Simulation summary

According to LAK on r2SCAN geometries, a Ga atom (bonded to 5 O and 1 H; to 5 O without the defect; 1.83 Å from the defect) at interstitial H (charge -1; as H on metal; nearest metals Zn at 1.6 Å, Ga at 1.8 Å, Ga at 2.7 Å, In at 3.1 Å and Ga at 3.3 Å) in a-InGaZnO₄ (remark: such values missed their lab check; a learned potential made the glass; usually not the lowest form at this charge) has a ⁷¹Ga C_Q of -11.6 MHz.

At the HSE06 ΔSCF on r2SCAN+rVV10 geometries level, a Mo atom (in Cl3H2MoN; bonded to N and 3 Cl, and to O of the surface) of the adsorbed product of the step O-MoCl4* + NH3 → O-MoCl3(NH2)* + HCl (earlier: MoCl5 binds at O-H and loses Cl as HCl) on hydroxylated α-cristobalite SiO₂(101) (single silanols, 4.9 OH/nm²) (adsorbed at an areal density of 0.61/nm²) (remark: its lab check passed, but had no case like this; its calibration, in a metal, may not carry over; the product may have lower forms; about the mean of a spin-split line; functionals disagree widely; less sure for a transition metal in a compound) shows a Mo 3d5/2 BE (vs. E_vac of the adsorbate-free surface, one-point calibration to experiment) of 238.81 eV.

At the rev-vdW-DF2 level, the band of the Si-B stretch of BH3 bonded to Si (mixed with the motion of the slab's own bonds; one mode per cell) at the reacting site after the step B2H6(g) → BH3* + BH3(g) (at an adatom and the nearest rest atom (bare Si and bare Si)) on clean Si(111)-2×2 with adatoms (in-plane cell area of 1.5 nm²) (remark: not checked against measurements; the product may have lower forms) shows an absolute IR intensity A per cell (E-field perpendicular to the surface) of 2.6 km/mol.

At the r2SCAN+rVV10 level, the reaction Hf-O + H2 → Hf-H + H-O of one molecule with one Hf-O bond in HfO₂ (amorphous) (at one 1.91 Å bond picked for a low product, with the attacked Hf bonded to 6 O, and the leaving O to 2 Hf at an angle of 140° to the bond, with the molecule beside it, before it reacts) (remark: a learned potential made the glass; other bonds change too) shows a distance between the attacked Hf and the leaving O of 1.91 Å, a Hf(attacked)–H(attacking, from the molecule) distance of 3.66 Å, a distance between the molecule's attacking and transferred hydrogen atoms of 0.75 Å and a distance of the transferred hydrogen atom from the leaving oxygen atom of 2.29 Å.

At the transition-state theory on optB88-vdW//r2SCAN+rVV10 level, the reaction SiH3(NiPr2) → SiH2(NiPr2)* + H* (SiH3(NiPr2) = (diisopropylamino)silane) at a full inhibitor layer of aniline (bound by aniline → C6H6N* + ½ H2; 1.9 per nm²) on Ru(0001) (clean surface) (cell footprint 1.57 nm², gas pressure set to 10 Pa) (remark: not checked against measurements; assumes that the H is carried off; with estimated vibrations) shows a common logarithm of the net per-site reaction rate in s⁻¹ at 150 °C, competition from other reactions ignored of 4.3, a common logarithm of the net per-site reaction rate in s⁻¹ at 250 °C, competition from other reactions ignored of 4.3 and a common logarithm of the net per-site reaction rate in s⁻¹ at 350 °C, competition from other reactions ignored of 4.3.

At the harmonic transition-state theory on RPBE//rev-vdW-DF2 level, the reaction CH3CH(CH3)OH* → CH3CH(CH2)OH* + H* on Rh(111) shows a log10(kf/s⁻¹) at 200 °C of 3.8, a log10(kf/s⁻¹) at 300 °C of 5.2, a log10(kf/s⁻¹) at 400 °C of 6.3, a log10 of the reverse rate constant in s⁻¹ at 300 °C, per site at unit coverages of 7.5 and a log10 of the fraction of gas-phase collisions with the surface that lead to reaction at 300 °C of -12.2.

According to rev-vdW-DF2//r2SCAN+rVV10, the etch step (*N)SiF3 + H2O(g) + H2O(g) → *NH + H2O(g) + SiF3(OH)(g) (H2O breaking the last Si-N back bond, with a second H2O as the proton's relay; once the site has reacted with 2 HF; the site also has a dative bond) on beta-Si₃N₄ (0001) surface bearing 6.0 NH₂ and 6.0 NH per nm² (surface area of 1.50 nm² per cell) (remark: not checked against measurements; other bonds change too; the reference surface relaxed to a lower form) has an energy change of reaction, separated reactants to products after desorption of -0.26 eV.